DFT results

crystal, symmetry, functional, result, measured
orthorhombic HfZr₂N, Cmc2₁, DFT (LDA), density 9.20 g/cm³; energy above competing phases 26 meV/atom; states at Fermi level 0.73 per eV per atom, -
tetragonal LaAu₂Si₂, I4/mmm, DFT-r2SCAN, density 9.99 g/cm³; energy above competing phases -33 meV/atom; cohesive energy 4.72 eV/atom; states at Fermi level 0.26 per eV per atom, -
GdMgIn, P-62m, DFT-r2SCAN, density 6.32 g/cm³; energy above competing phases -55 meV/atom; cohesive energy 3.20 eV/atom; states at Fermi level 0.15 per eV per atom, -
tetragonal YRh₂Sn, I4/mmm, DFT-r2SCAN, density 9.52 g/cm³; energy above competing phases -6 meV/atom; cohesive energy 5.37 eV/atom; states at Fermi level 0.34 per eV per atom, -
Hf7TiO16, P1, r2SCAN+rVV10, density 9.90 g/cm³; energy above competing phases 31 meV/atom; cohesive energy 7.83 eV/atom, -
tetragonal AgCuZnSnTe₄, I-4, DFT-r2SCAN, density 5.92 g/cm³; energy above competing phases 10 meV/atom; cohesive energy 2.83 eV/atom, -
orthorhombic TmMg₇, Cmcm, DFT-r2SCAN, density 2.99 g/cm³; energy above competing phases 3 meV/atom; states at Fermi level 0.51 per eV per atom, -
monoclinic LuBi₇Sb₈O₃₂, C2, DFT-r2SCAN, density 8.31 g/cm³; energy above competing phases 18 meV/atom; cohesive energy 4.34 eV/atom, -
tetragonal Al₂AsP, P-4m2, DFT-r2SCAN, density 3.06 g/cm³; energy above competing phases 7 meV/atom; cohesive energy 4.04 eV/atom, -
orthorhombic TbBiCl₆, Amm2, r2SCAN+rVV10, density 4.96 g/cm³; energy above competing phases 2 meV/atom, -
Sr2Fe2OSe2F2, I4/mmm, DFT-r2SCAN, density 5.34 g/cm³; energy above competing phases 26 meV/atom, -
rhombohedral Li₄Ge₂Si₃O₁₂, R-3c, DFT-r2SCAN, density 3.46 g/cm³; energy above competing phases 80 meV/atom; cohesive energy 5.40 eV/atom, -
trigonal calcium selenogallate, P-3m1, r2SCAN+rVV10, density 4.56 g/cm³; energy above competing phases 91 meV/atom; cohesive energy 3.81 eV/atom, "CaGa2Se4 (BaIn2Se4 type, Fddd): density 4.68 g/cm³ (directly measured density)"
orthorhombic SrMgH₄, Cmc2₁, DFT-r2SCAN, density 2.59 g/cm³; energy above competing phases -6 meV/atom; cohesive energy 2.63 eV/atom, -
monoclinic Mg₂GeSiN₄, Pc, DFT-r2SCAN, density 3.82 g/cm³; energy above competing phases 3 meV/atom; cohesive energy 4.93 eV/atom, -
triclinic Ga₃Ir(NO₂)₄(NO₃)₁₆, P1, DFT-r2SCAN, density 2.53 g/cm³; energy above competing phases 28 meV/atom; cohesive energy 3.73 eV/atom, -
orthorhombic CsAuTe, Pmma, r2SCAN+rVV10, density 6.51 g/cm³; energy above competing phases -57 meV/atom; cohesive energy 3.16 eV/atom, -
SrMg2Ga2N4, P4/m, DFT-r2SCAN, density 4.78 g/cm³; energy above competing phases -31 meV/atom; cohesive energy 4.17 eV/atom, "SrMg2Ga2N4 (tetragonal, I4/m): density 4.77 g/cm³ (173 K, calculated from X-ray cell)"
rhombohedral Sc₂Ag₂Zn₁₅, R-3m, DFT-r2SCAN, density 7.36 g/cm³; energy above competing phases 4 meV/atom; cohesive energy 2.08 eV/atom; states at Fermi level 0.36 per eV per atom, -
orthorhombic ScSbO₄, Cmmm, r2SCAN+rVV10, density 5.42 g/cm³; energy above competing phases -78 meV/atom; cohesive energy 5.69 eV/atom, -
tetragonal BaCuTe₂, P4/nmm, r2SCAN+rVV10, density 6.24 g/cm³; energy above competing phases 12 meV/atom; cohesive energy 3.92 eV/atom; states at Fermi level 0.18 per eV per atom, -
BiF3, Pnma, DFT-r2SCAN, density 7.94 g/cm³; energy above competing phases -314 meV/atom; cohesive energy 3.84 eV/atom, "BiF3 (phase not stated): density 8.3 g/cm³, cohesive energy 3.47 eV per atom (heats of formation)"
Na3BN2, P21/c, r2SCAN+rVV10, density 2.22 g/cm³; energy above competing phases -149 meV/atom; cohesive energy 3.88 eV/atom, density 2.1 g/cm³ (monoclinic)
Cu13Ge2, P-1, DFT-r2SCAN, density 8.99 g/cm³; energy above competing phases 23 meV/atom; cohesive energy 3.87 eV/atom; states at Fermi level 0.26 per eV per atom, -